Computed values

Within r2SCAN, Bi2InSbTe6 (Cm) is found to have an average electron effective mass of 0.28 m_0.

Ba2La4S7O (R3m) was studied in r²SCAN+D4, where its average electron effective mass equals 0.71 m_0.